First-principles data

* PdCu5Zn6 [Cmmm], (0 1 0) slab, 17.2 Å slab: HISS work function 4.4 eV
* MnCo2Ge [Fm-3m], Mg substituting for Mn, 1 of 8 replaced: PBEsol+DMFT largest lasting moment of a d shell in the paramagnet 3.452 μB, largest instantaneous moment of a d shell 3.625 μB